r²SCAN gives Mn2VSi [Fm-3m] a magnetization M of 0.25 μ_B/atom. r²SCAN gives Ni2PtZn [P4/mmm, #123] a magnetization M of 0.35 μ_B/atom. r²SCAN predicts that VNi4Rh2 [P1, #1] has a magnetization M of 0.26 μ_B/atom. r²SCAN gives Hf10FeSb5 [I422, #97] a magnetization M of 0.00 μ_B/atom. r2SCAN+U gives NaCoPuCl6 [P-31c, #163] a magnetization M of 0.00 μ_B/atom. r2SCAN+rVV10 predicts that Ba6AgSe2I3 [C2/m, #12] has a magnetization M of 0.00 μ_B/atom. r²SCAN gives Ti10AlSb5 [I422] a magnetization M of 0.06 μ_B/atom. r²SCAN predicts that SrCa3U2N6 [C2/m, #12] has a magnetization M of 0.00 μ_B/atom.